Simulation summary

Q: What does DFT (r2SCAN) give for CuAu3Ga2Al2Te8 [P2/m, No. 10]?
A: The energy of formation is -0.32 eV per atom.